With TPSS, we obtain for sodium hexafluoroantimonate(V) (Fm3̄m) (-1.5% uniaxial strain along [111]) a strain energy of 0.433 meV per atom and a tension-positive uniaxial stress of -0.185 GPa. With DFT (PBEsol), we obtain for alpha-Zr (P63/mmc) a phonon-limited in-plane resistivity ρab at 300 K of 53.97 μΩ·cm, a phonon contribution to the c-axis resistivity at 300 K of 43.94 μΩ·cm and a mean free path le of conduction electrons at 300 K of 3.066 nm. Experimentally, Zr (P63/mmc) has a resistivity of 40 μΩ cm (α hcp) and a resistivity of 42.1 μΩ cm (hcp).